1. CaMgGa6 in Pmm2: r2SCAN meta-GGA heat of formation -0.20 eV/atom
2. FeAl₂TeO₈ in Cmmm, orthorhombic: r²SCAN+U heat of formation -2.12 eV/atom
3. HfW₂Fe₉ in R3̄m, rhombohedral: r2SCAN meta-GGA heat of formation 0.07 eV/atom
4. RbGdP₂Se₆ in P2₁, monoclinic: r²SCAN+rVV10 heat of formation -0.95 eV/atom
5. Ca₄Ga₂N in I4₁/amd, tetragonal: r2SCAN meta-GGA heat of formation -0.69 eV/atom
6. K₃BiPu₃Se₈ in R3̄m, rhombohedral: r²SCAN+rVV10 heat of formation -1.54 eV/atom
7. Rb4CuSi2O7 in P-1: r²SCAN+U heat of formation -2.32 eV/atom
8. TaRuSi in P-62m: r2SCAN meta-GGA heat of formation -0.68 eV/atom
9. Sr₃NiAs₂ in Pnma, orthorhombic: r²SCAN+rVV10 heat of formation -1.01 eV/atom
10. VRh₅Pt₆ in Immm, orthorhombic: r2SCAN meta-GGA heat of formation -0.20 eV/atom
11. CsMg₂Zn₂P₃ in P4̄m2, tetragonal: r2SCAN meta-GGA heat of formation -0.63 eV/atom
12. Y₈CoZn₂ in Cm, monoclinic: r2SCAN meta-GGA heat of formation -0.06 eV/atom
13. Ag₃GeI₂F₆ in C2/m, monoclinic: r2SCAN meta-GGA heat of formation -1.56 eV/atom
14. LaRh₂O₅ in Pnma, orthorhombic: r2SCAN meta-GGA heat of formation -1.85 eV/atom
15. K2BaHgBi2 in Pmc21: r²SCAN+rVV10 heat of formation -0.68 eV/atom
16. ZnTiSb₂O₆ in Pm, monoclinic: r2SCAN meta-GGA heat of formation -1.96 eV/atom
17. La₄IrZn in F4̄3m, cubic: r2SCAN meta-GGA heat of formation -0.46 eV/atom
18. Cu₂AgAl in Pmmn, orthorhombic: r2SCAN meta-GGA heat of formation -0.08 eV/atom
19. La₈Ir₅Cu in I4̄, tetragonal: r2SCAN meta-GGA heat of formation -0.68 eV/atom
20. RbKPdS₂ in Imm2, orthorhombic: r²SCAN+rVV10 heat of formation -1.07 eV/atom
21. ScMgAgAu in F4̄3m, cubic: r2SCAN meta-GGA heat of formation -0.54 eV/atom
22. Fe₃Ni in P2/m, monoclinic: r2SCAN meta-GGA heat of formation -0.04 eV/atom
23. CaY₅ in P4/mmm, tetragonal: r2SCAN meta-GGA heat of formation 0.06 eV/atom
24. Ni₂PtZn₄ in I4/mmm, tetragonal: r2SCAN meta-GGA heat of formation -0.29 eV/atom
25. Cs₂ThPu₃O₁₂ in R3̄, rhombohedral: r²SCAN+U heat of formation -2.78 eV/atom
26. Mg2ZnGa2 in Amm2: r2SCAN meta-GGA heat of formation -0.10 eV/atom
27. SrIr₃Sn₂ in P6/mmm, hexagonal: r2SCAN meta-GGA heat of formation -0.35 eV/atom
28. Ni4GeVO8 in I-4m2: r²SCAN+U heat of formation -1.67 eV/atom
29. Rb4Pa3USe8 in R-3m: r²SCAN+rVV10 heat of formation -1.56 eV/atom
30. NbNiAu in P6̄m2, hexagonal: r2SCAN meta-GGA heat of formation -0.12 eV/atom
31. LaAgSnTe₃ in Cmcm, orthorhombic: r²SCAN+rVV10 heat of formation -0.83 eV/atom
32. V₄Cr₅Al in P4/mmm, tetragonal: r2SCAN meta-GGA heat of formation -0.02 eV/atom